Computed values

compound & space group & system & method & remark & result \\
\hline
Ti2C & P-3m1 & neutral Ti interstitial, 27-atom cell, Ti-rich & PET-OMat-S (machine-learned potential) & - & defect formation enthalpy ΔH_f 3.51 eV \\
Mg3YZn3 & P63/m & - & WC & - & DOS within ~0.4 eV of E_F 0.408 states/eV per atom \\
Y2Sn3Sb & I41/amd & In substituting for Sn (12-fold site), 1 in 12 & LDA & - & DOS within ~0.4 eV of E_F 0.410 states/eV per atom \\
HfZr2Se2Te4 & Cm & free-standing 2D crystal, thickness 1 layer & r2SCAN+D3(BJ) & - & cleavage energy E_cl 0.34 J/m2 \\
rocksalt cadmium oxide (0 0 1) & - & film 11.8 angstroms in thickness & PBEsol+SOC & - & DOS within ~0.2 eV of E_F 0.194 states/eV per atom \\
Ta5Mo2 & R-3m & zirconium-for-tantalum substitution (Zr_Ta) (next to 4 Mo and 10 Ta), 20% Zr-doped & PBEsol & - & DOS within ~0.4 eV of E_F 1.026 states/eV per atom \\
SnS2 & R-3m & Ag substituting for Sn (site 1 of 2), 1 in 12 & HSE06 & doubtful & total magnetization of the cell 0.500 Bohr magnetons; maximum site-projected spin moment 0.098 Bohr magnetons \\
MgTi5 (11-20) & P-6m2 & film 5.8 angstroms in thickness & r2SCAN & - & DOS within ~0.2 eV of E_F 1.108 states/eV per atom \\